{"compound": "WTeO₆", "space_group": "P4/mmm, No. 123", "method": "PBEsol", "density [g/cm^3]": 6.211, "avg. NN distance rNN [Å]": 1.893, "unit-cell edge length a [Å]": 3.793, "unit-cell edge length c [Å]": 7.572, "⟨d⟩ from the Te site to its 6 NNs [Å]": 1.897}